Calculated properties

- Si, Ta on a lattice site, charge -1, spin 1, about Td symmetry, nucleus: Ta with 4 Si at 2.49 Å, part of the defect and with the most spin: PBEsol on HSE06 geometries Voronoi atomic spin population ρ 0.923 electrons